Simulation summary

With HSEsol, we obtain for triclinic Tl2Hg4AlCl9 (thallium mercury aluminum chloride) in P1 an electronic dielectric constant of 3.47, a frequency of the lowest-lying optic mode at the zone centre of 10 1/cm and a highest optical phonon frequency for q → 0 including the nonanalytic term of 528 1/cm. With HSE06 with spin-orbit coupling, we obtain for zinc-blende BSb an offset of the lowest direct bandgap above the fundamental bandgap (HSE06 hybrid functional with spin–orbit interaction) of 2.03 eV and an Eg(HSE06) − Eg(HSE06+SOC) of 0.11 eV. With r2SCAN, Reuss's bound at 300 K, we obtain for hexagonal Nd2Zn6Ge3 (neodymium zinc germanide) in P-62m a r2SCAN Reuss-averaged bulk modulus at room temperature of 80.3 GPa. With PBEsol, for the best-conducting or the mean polarisation, we obtain for tetragonal K2In2BiSb (potassium indium bismuth antimonide) in P4/nmm (wavelength: 1550, thickness: 10) (remark: above a zero of ε1 at 1.02 eV that is too damped to count) an energy of the lowest-lying plasmon mode for the most conducting or the mean polarization of 9.83 eV. Calculations on antiperovskite InLu3N with phonons alone in r2SCAN, at 300 K yield an electron λ_mfp (300 K, r2SCAN) of 9.9 nm. With an index that was given by hand, we obtain for rutile TiO2 in P42/mnm (gap: HSE06, wavelength: 248, period: 100, width: 30, height: 150) (remark: with an index that was given by hand) a wire-grid polarizer extinction ratio at 248 nm of 51.4 dB, a transmission of the wire grid at 248 nm of 41 %, a Re(ñ) of the film at 248 nm of 2.79 and a 248 nm k value of the film of 1.69. Calculations on trigonal ordered ZnGa0.25Al1.75 in P3m1 with r2SCAN yield a theoretical density of 4.61 g/cm^3, an energy relative to competing phases of 38 meV atom⁻¹, a crystal binding energy relative to isolated atoms of 2.79 eV per atom and a D(EF) of 0.33 per eV per atom. Calculations on orthorhombic CuRhO2 (copper rhodium oxide) in Pmna with r2SCAN+U yield a net spin moment of 0.00 μB per atom.